DFT results

crystal & symmetry & system & experiment & method & remark & result \\
\hline
Mg2HgZnSeTe3 & Amm2 & - & - & vdW-DF-C09 & - & hole effective mass m_h* harmonically averaged over directions 0.468 m0 \\
orthorhombic Pb2Hg6Se4Te3S & Fmm2, orthorhombic & - & - & DFT-PBEsol & doubtful: the gap is so narrow that the bands may be inverted & hole effective mass m_h* harmonically averaged over directions 0.243 m0 \\
LiNbO3-type MgTiO3 & R3c & +2.25% uniaxial strain along [1-100], other dimensions held & - & r2SCAN+rVV10 & - & hole effective mass m_h* harmonically averaged over directions 2.081 m0 \\
triclinic C18H10F3NO6S4 & P-1, triclinic & 1 GPa & - & DFT (LDA) & doubtful & hole effective mass m_h* harmonically averaged over directions 6.736 m0 \\
monoclinic PdTeO3 & P2_1/m, monoclinic & - & - & N12 & - & hole effective mass m_h* harmonically averaged over directions 1.616 m0; median optical transition energy 4.475 eV \\
tetragonal ordered Sn0.625Ge0.375O & P4mm, tetragonal & - & - & r2SCAN+rVV10 & - & hole effective mass m_h* harmonically averaged over directions 2.796 m0 \\
ScAlO3 & R-3 & - & ScAlO3 (perovskite, Pnma): shear modulus 140 GPa (isotropic aggregate) & DFT-PBEsol & - & hole effective mass m_h* harmonically averaged over directions 1.067 m0; Hill shear modulus 101.8 GPa; VRH-averaged elastic modulus E 253.5 GPa; elastic stiffness c11 393.2 GPa; elastic stiffness c12 165.1 GPa \\
monoclinic C30H18 & P2_1/c, monoclinic & - & - & rVV10 & doubtful & hole effective mass m_h* harmonically averaged over directions 1.340 m0 \\
Rb2LiAsF6 & Fm-3m & -2.4% uniaxial strain along [001] & - & DFT (r2SCAN) & doubtful & hole effective mass m_h* harmonically averaged over directions 2.394 m0 \\
tetragonal Ba2HgSe2F2 & P-4m2, tetragonal & - & - & DFT (r2SCAN) & - & hole effective mass m_h* harmonically averaged over directions 0.751 m0; Hill shear modulus 23.81 GPa; VRH-averaged elastic modulus E 61.43 GPa; elastic stiffness c11 92.16 GPa; elastic stiffness c12 24.74 GPa \\
rhombohedral PbTaNbV2O11 & R3m, rhombohedral & (0001) plane strained biaxially by -2% & - & DFT-PBEsol & doubtful & hole effective mass m_h* harmonically averaged over directions 1.918 m0 \\
tetragonal ordered Sr0.8Ba0.2S & I4/mmm, tetragonal & - & - & DFT-PBEsol & - & hole effective mass m_h* harmonically averaged over directions 0.511 m0; Hill shear modulus 32.00 GPa; VRH-averaged elastic modulus E 79.50 GPa; elastic stiffness c11 91.37 GPa; elastic stiffness c12 44.41 GPa \\
orthorhombic AlAsO4 & Cmcm, orthorhombic & - & - & AK13 & doubtful & hole effective mass m_h* harmonically averaged over directions 3.359 m0 \\
rhombohedral Bi2Sb2STe5 & R3m, rhombohedral & +1% uniaxial deformation along [11-20] & - & r2SCAN+D3(BJ) & - & hole effective mass m_h* harmonically averaged over directions 0.302 m0; strain-induced change in total energy 0.533 meV per atom; uniaxial stress (tension positive) 0.540 GPa \\
CH4N2Se & P-421m & +1% biaxial strain in the (001) plane & - & r2SCAN+D4 & doubtful & hole effective mass m_h* harmonically averaged over directions 2.313 m0 \\
trigonal RbAlSe2O8 & P-3m1, trigonal & 8 GPa & - & GLLB-SC & doubtful & hole effective mass m_h* harmonically averaged over directions 3.294 m0 \\